Calculated properties

OH-terminated α-cristobalite SiO2(101) with 4.9 OH nm⁻² as single silanols, reaction O-H* + Si2Cl6 + H2O → O-Si(SiCl3)Cl2* + HCl + H2O (first ligand exchange; SiCl3 = trichlorosilyl), 1.63 nm² supercell / r2SCAN+rVV10 / zero-point vibrational energy (ZPVE) correction to the barrier from the adsorbed state: 0.00 eV / ZPE(TS) − ZPE(separated reactants): 0.14 eV / zero-point correction to the co-adsorption energy of both molecules before reaction: 0.14 eV / ΔZPE (separated reactants → separated products): -0.10 eV